Simulation summary

r2SCAN meta-GGA gives In2 N1 Sc6 (space group Fm-3m, cubic) an average Bader volume of Sc of 13.8 Å3, an average Bader volume of In of 40.0 Å3 and an average Bader volume of N of 14.8 Å3.
r2SCAN meta-GGA predicts that double perovskite Sr2TbRuO6 has an average Bader volume of Sr of 16.5 Å3, an average Bader volume of Tb of 13.3 Å3, an average Bader volume of Ru of 9.7 Å3 and an average Bader volume of O of 13.6 Å3.
r2SCAN meta-GGA predicts that F3 S1 Sr3 (space group R-3, rhombohedral) has an average Bader volume of Sr of 19.7 Å3, an average Bader volume of S of 34.9 Å3 and an average Bader volume of F of 16.8 Å3.
r2SCAN+U predicts that Gd1 Ni2 O4 (space group Fd-3m, cubic) has an average Bader volume of Gd of 16.7 Å3, an average Bader volume of Ni of 8.6 Å3 and an average Bader volume of O of 12.3 Å3.